Computed values

According to DFT (PBEsol), orthorhombic TiSiO₄ [Cmmm] has a transverse acoustic velocity v_T in polycrystalline form of 5.916 km s⁻¹ and a Θ_D (elastic) of 935.0 K.
According to DFT (PBEsol), baddeleyite-type TiO₂ has a smallest first-neighbour distance of titanium of 1.875 Å and a maximum first-shell bond length around titanium of 2.175 Å.
According to DFT (PBE), Ga2Al2AsP3 [Fmm2] (+2% uniaxial strain along [010], other dimensions held) has an average nearest-neighbour interatomic distance of 2.407 Å, a smallest first-neighbour distance of gallium of 2.397 Å and a maximum first-shell bond length around gallium of 2.475 Å.
At the PET-OMat-S (machine-learned potential) level, AuGa [Cmmm] shows a ΔH_f of -0.12 eV/atom.
In experiments on CsGeI3 (phase not stated), the band gap is 1.6 eV (298 K, direct, p-type, approximate). According to GW (G₀W₀@PBE), cubic perovskite CsGeI₃ (cell parameters taken from RbGeI₃) has a calculated electronic band gap of 0.73 eV.
At the r²SCAN+D3(BJ) level, rhombohedral InGaSe₂Te [R3m] shows a ΔH_f of -0.44 eV/atom.
At the DFT (PBE) level, tetragonal RbCdScN₂ [P4̄m2] shows an average volume per atom of 21.8 Å³/atom.
At the DFT (PBEsol) level, rhombohedral B₅N₃Sb₂ [R3m] shows a calculated electronic band gap of 0.00 eV.
At the GFN1-xTB (tight binding) level, zinc blende GaN [F4̄3m] ((110) plane strained biaxially by +1.2%) shows an E_strained − E_unstrained of 2.292 meV per atom and a mean in-plane normal stress in the tension-positive convention of 2.320 GPa.
In the lab, SiO2 (phase not stated) shows a band gap of 9.0 eV (300 K). At the HSEsol level, α-cristobalite SiO₂ [P4₁2₁2] shows a calculated electronic band gap of 7.29 eV.
According to optB86b-vdW, rock-salt SiC [Fm-3m] (remark: doubtful: it includes the strain energy of another functional's geometry) has an energy relative to the R3̄m phase of -19.79 meV per atom.
According to GFN1-xTB (tight binding), GeSi15 [Amm2] (+1% biaxial strain in the (010) plane) has an average volume per atom of 22.4 Å³/atom.